HSE06 run on monoclinic hafnium(IV) oxide, La_{Hf}–S_{O} center (remark: the host may rearrange around La_Hf–S_O(+7); La_Hf–S_O(+7) may not be converged; the host may rearrange around La_Hf(+2); S_O(+8) may not be converged; a level of La_Hf–S_O may be missing) finished: E_b (Fermi level at the host's own trapped hole's level, isolated defects minus complex) = 0.38 eV
HSE06 run on bixbyite diindium trioxide (Ia-3, no. 206), Ga_{In}–O_{i} center finished: E_b (Fermi level at the host's own trapped hole's level, isolated defects minus complex) = 0.49 eV, E_b (E_F = E_v + E_g/2, isolated defects minus complex) = 0.45 eV, E_b (n-type limit, E_F = E_c, isolated defects minus complex) = 0.18 eV, E_b (neutral pair from neutral constituents, isolated defects minus complex) = 0.45 eV
HSE06 run on monoclinic zirconium(IV) oxide, Cl_{O}–H_{i} center finished: E_b (E_F = E_v + E_g/2, isolated defects minus complex) = 0.06 eV, E_b (n-type limit, E_F = E_c, isolated defects minus complex) = 0.26 eV, E_b (neutral pair from neutral constituents, isolated defects minus complex) = 2.31 eV
HSE06 run on wurtzite GaN (P63mc), vacancy of Ga next to interstitial F (remark: v_Ga–F_i can rearrange into a lower defect; F_i can rearrange into a lower defect) finished: E_b (V_{Ga} (q = 0) + F_{i} (q = +1) → (V_{Ga}-F_{i}) (q = +1), isolated defects minus complex) = 3.30 eV, E_b (V_{Ga} (q = 0) + F_{i} (q = -1) → (V_{Ga}-F_{i}) (q = -1), isolated defects minus complex) = 2.07 eV, E_b (V_{Ga} (q = -1) + F_{i} (q = -1) → (V_{Ga}-F_{i}) (q = -2), isolated defects minus complex) = 1.52 eV
HSE06 run on alpha-aluminum(III) oxide (R-3c, no. 167), Cl_{O}–Zr_{Al} center (remark: some electrons of Cl_O–Zr_Al(-3) may be the host's own; the host may rearrange around Cl_O(-1)) finished: E_b (Cl_{O} (q = -1) + Zr_{Al} (q = -1) + e⁻ → (Cl_{O}-Zr_{Al}) (q = -3), isolated defects minus complex) = 1.30 eV
r2SCAN run on alpha-quartz SiO2 (P3221), C on O's site next to P on Si's site (remark: C_O–P_Si(-1) is lower with its parts further apart) finished: E_b (C_{O} (q = -2) + P_{Si} (q = +1) → (C_{O}-P_{Si}) (q = -1), isolated defects minus complex) = 3.19 eV
HSE06 run on Ge (germanium), B_{Ge}–In_{Ge} center finished: E_b (p-type limit, E_F = E_v, isolated defects minus complex) = -0.15 eV, E_b (E_F = E_v + E_g/2, isolated defects minus complex) = -0.15 eV, E_b (n-type limit, E_F = E_c, isolated defects minus complex) = -0.15 eV, E_b (neutral pair from neutral constituents, isolated defects minus complex) = -0.15 eV
r2SCAN run on β-gallium sesquioxide (C2/m, no. 12), Be_{Ga}–N_{O} center finished: E_b (Be_{Ga} (q = -1) + N_{O} (q = 0) → (Be_{Ga}-N_{O}) (q = -1), isolated defects minus complex) = -0.12 eV, E_b (Be_{Ga} (q = -1) + N_{O} (q = -1) → (Be_{Ga}-N_{O}) (q = -2), isolated defects minus complex) = -0.94 eV
HSE06 run on ordered Hf0.5Zr0.5O2 (Pc, no. 7), Al_{Hf}–Al_{Zr} center, compositionally ordered alloy finished: E_b (Al_{Hf} (q = -1) + Al_{Zr} (q = -1) → (Al_{Hf}-Al_{Zr}) (q = -2), isolated defects minus complex) = 0.19 eV
HSE06 run on Si (elemental silicon), Pt_{Si}–Sb_{Si} center finished: E_b (Pt_{Si} (q = 0) + Sb_{Si} (q = +1) → (Pt_{Si}-Sb_{Si}) (q = +1), isolated defects minus complex) = 0.21 eV, E_b (Pt_{Si} (q = -1) + Sb_{Si} (q = +1) → (Pt_{Si}-Sb_{Si}) (q = 0), isolated defects minus complex) = 0.52 eV, E_b (Pt_{Si} (q = -1) + Sb_{Si} (q = +1) + e⁻ → (Pt_{Si}-Sb_{Si}) (q = -1), isolated defects minus complex) = 0.71 eV
r2SCAN run on 4H-SiC (P63mc), S on C's site next to interstitial C (remark: S_C–C_i(+2) is lower with its parts further apart) finished: E_b (S_{C} (q = +2) + C_{i} (q = 0) → (S_{C}-C_{i}) (q = +2), isolated defects minus complex) = -0.86 eV
HSE06 run on rhombohedral lanthanum aluminium oxide (R-3c, no. 167), F_{O}–N_{O} center (remark: the host may rearrange around F_O–N_O(+2)) finished: E_b (F_{O} (q = +1) + N_{O} (q = +1) → (F_{O}-N_{O}) (q = +2), isolated defects minus complex) = 0.08 eV
HSE06 run on hexagonal lanthanum sesquioxide, Ge_{La}–N_{O} center finished: E_b (E_F = E_v + E_g/2, isolated defects minus complex) = 1.03 eV, E_b (neutral pair from neutral constituents, isolated defects minus complex) = 2.75 eV
HSE06 run on zinc-blende GaAs (F-43m), Se on As's site next to Sn on Ga's site finished: E_b (p-type limit, E_F = E_v, isolated defects minus complex) = -0.48 eV, E_b (E_F = E_v + E_g/2, isolated defects minus complex) = -0.48 eV, E_b (n-type limit, E_F = E_c, isolated defects minus complex) = 0.15 eV, E_b (neutral pair from neutral constituents, isolated defects minus complex) = 0.15 eV
HSE06 run on cubic diamond (carbon), Al_{C}–O_{C} center finished: E_b (p-type limit, E_F = E_v, isolated defects minus complex) = 4.23 eV, E_b (E_F = E_v + E_g/2, isolated defects minus complex) = 3.92 eV, E_b (n-type limit, E_F = E_c, isolated defects minus complex) = 2.94 eV, E_b (neutral pair from neutral constituents, isolated defects minus complex) = 5.69 eV